With r²SCAN, we obtain for CrCoTlSe3 [P21/m] a computed band gap of 0.4 eV. Calculations on Ir5NbTi6 [Cmmm] with r²SCAN yield a computed band gap of 0.0 eV.